DFT results

1. Ga4PSb3 (space group R3m, rhombohedral), Sn replacing Sb (site 2 of 3), 1 out of 12: r2SCAN+SOC density of states within about 0.4 eV of the Fermi energy 0.114 states/eV per atom
2. Ca2NBr (space group R-3m), neutral Ca vacancy, 28-atom cell: r²SCAN total magnetization of the cell 2.001 Bohr magnetons
3. La8GeSe7 (space group I4/mmm, tetragonal), P replacing Se (site 2 of 2), 1 out of 14: HSE06 density of states within about 0.4 eV of the Fermi energy 0.404 states/eV per atom
4. CoS2O6F2 (space group P-3), sheet, 1 layer: r2SCAN+rVV10 electron affinity (EA) 4.62 eV
5. Sn2Ir, (311) film, ca. 8 Å thick, outermost tin exchanged for lead: r²SCAN electron work function 4.31 eV
6. SrAuF4 (space group I4/mcm): r²SCAN lattice parameter a 5.841 Å, unit-cell edge length c 11.17 Å
7. Cu2La2O5 (space group Pbam, orthorhombic): MACE-MPA-0 (machine-learned potential) formation energy -2.29 eV/atom
8. AgCuNi12Ir2 (space group Cmmm, orthorhombic): PBEsol density of states within about 0.4 eV of the Fermi energy 1.546 states/eV per atom, spin polarization near the Fermi level -33.43 %, highest spin moment of any atom 0.563 Bohr magnetons, E_mix (ref. IrNi6Cu and IrNi6Ag, both Fmmm) 4.086 meV atom⁻¹
9. PdAgSn4 (space group P4/mmm), (101) surface, 11.4 Å film: r²SCAN electron work function 4.28 eV
10. Sc2Sb2S3Se3 (space group R3m, rhombohedral), N replacing S (site 1 of 3), 1 out of 12: r2SCAN+rVV10 (remark: doubtful) substitution energy E_sub 2.63 eV
11. Cu3NiCo4 (space group R-3m, rhombohedral): PBEsol density of states within about 0.4 eV of the Fermi energy 1.093 states/eV per atom, spin polarization near the Fermi level -66.09 %, highest spin moment of any atom 1.634 Bohr magnetons
12. LaCO (space group C2/m), (010) surface, 5.9 Å film: HSE06@PBE calculated Eg (direct) 4.441 eV
13. Au5Ag (space group Cmmm), (100) surface, 12.4 Å film: r²SCAN electron work function 4.89 eV
14. In3Ru (space group Pnma, orthorhombic), (100) surface, d_slab = 7.3 Å: r²SCAN surface formation energy 1.25 J/m^2
15. RbCl2F (space group P4/mmm), neutral Li interstitial, 32-atom cell: HSE06 calculated widest gap in the density of states around EF 2.412 eV, calculated occupied-unoccupied gap 2.412 eV, total magnetization of the cell 1 Bohr magnetons, highest spin moment of any atom 0.413 Bohr magnetons
16. Hf2ZrS4Te2 (space group C2/m), sheet, 2 layers: HSE06+D3 calculated Eg (direct) 0.775 eV
17. ReCr2O6 (space group P42/mnm), (001) surface, 9.0 Å film: PBEsol electron work function 3.78 eV
18. TlLi2AsSe2S2 (space group Fmm2, orthorhombic): r²SCAN mean atomic volume 24.1 A^3/atom
19. CuCo3AlTa (space group R3m, rhombohedral): r²SCAN formation energy -0.14 eV/atom
20. ZnNi2Sc2, (010) film, ca. 8 Å thick, in the ordered crystal's own setting: PBEsol density of states within about 0.2 eV of the Fermi energy 0.957 states/eV per atom
21. Mg3Al2Si3O12 (space group Ia-3d), neutral Al-on-Si antisite, 80-atom cell, from the pure elements: PBEsol formation energy E_f 2.73 eV
22. AgNi2Zr2 (space group P4/mbm, tetragonal), (100) surface, d_slab = 10.5 Å: r²SCAN mean nearest-neighbour distance 2.576 Å, geometric slab thickness excluding atomic radii 9.126 Å, shortest interatomic contact 2.481 Å
23. Ta11Nb (space group Cmmm), (010) surface, 7.0 Å film: optPBE-vdW electron work function 4.93 eV
24. Sr2Hg3Al (space group P-6m2): SG4 mean atomic volume 26.8 A^3/atom
25. BiMgO3 (space group R3, rhombohedral): DD-r2SCANH calculated widest gap in the density of states around EF 2.533 eV, calculated occupied-unoccupied gap 2.533 eV
26. Zn5Mg2STe6 (space group R3m, rhombohedral): r2SCAN+rVV10 calculated widest gap in the density of states around EF 0.933 eV, calculated occupied-unoccupied gap 0.933 eV
27. Al3Cu7 (space group C2/m, monoclinic): PBEsol mean atomic volume 12.2 A^3/atom
28. La5As4Bi (space group I4/mmm, tetragonal), (110) surface, d_slab = 6.2 Å: r²SCAN calculated Eg (direct) 0.313 eV
29. Pt3Ca4 (space group R-3m, rhombohedral), (10-11) surface, d_slab = 4.1 Å: HSE06 calculated bandgap 0.00 eV
30. ScGeTe3, I replacing Te (next to 3 Ge and 3 Sc) in a sheet, 1 out of 12: r2SCAN+SOC electron work function 5.46 eV
31. Zr4AuN3 (space group P63/mmc), neutral Zr vacancy (6-fold site), 48-atom cell: r²SCAN density of states within about 0.4 eV of the Fermi energy 0.411 states/eV per atom
32. WMoNb2O10 (space group P-4m2, tetragonal): r2SCAN+rVV10 density of states within about 0.4 eV of the Fermi energy 0.297 states/eV per atom